Simulation summary

Calculations on V14PdIr (Pm-3m) with mBEEF yield an alloy formation enthalpy from the Im-3m parent compounds V7Ir and V7Pd of -10.46 meV atom⁻¹.